crystal & space group & system & theory & remark & ΔE_sub [eV] \\
\hline
scheelite-type WBaO₄ & I4₁/a & Mn_W, substitution level 1/4 & BEEF-vdW & doubtful: it includes the strain energy of another functional's geometry & 3.87 \\
CuCo₄Ta & F-43m & Au_Cu, substitution level 1/4 & DFT (PBEsol) & - & -0.16 \\
In8P4As3Sb & P3m1 & Ge substituting for As (site 3 of 3), 1 in 9 & r2SCAN+SOC & doubtful: it includes the strain energy of another functional's geometry & 1.33 \\
D0c AlPt₃ & - & Cr_Al, substitution level 1/8 & PET-OMat-S (machine-learned potential) & - & 2.06 \\
In₃CuAu₆ & R-3 & Pd_Au (next to 5 Au, 1 Cu and 5 In), substitution level 1/24 & vdW-DF-cx & doubtful: it includes the strain energy of another functional's geometry & -0.46 \\
Ti5GeSb2 & C2/c & In substituting for Ge, 1 in 4 & DFT (PBEsol) & - & 1.77 \\
Sr2AgGa4Ge3 & C222 & In substituting for Ga (site 2 of 3), 1 in 12 & DFT (PBEsol) & - & 0.37 \\
cubic BiK₃ & - & Si_Bi, substitution level 1/8 & DFT (PBEsol) & - & 2.75 \\
Bi₂Ag₂O₂SSe & P4mm & Te_S, substitution level 1/4 & r2SCAN+D3(BJ) & - & 0.73 \\
Ti2Rh & I4/mmm & W substituting for Rh, 1 in 9 & SG4 & - & 2.09 \\
CuYTe₂ & P2/m & Sb_Te (next to 2 Cu), substitution level 1/16 & r2SCAN+SOC & doubtful: it includes the strain energy of another functional's geometry & 1.32 \\
GeS₂ & P4₂/nmc & Rh_Ge, substitution level 1/8 & DFT-LDA & doubtful: it includes the strain energy of another functional's geometry & 1.69 \\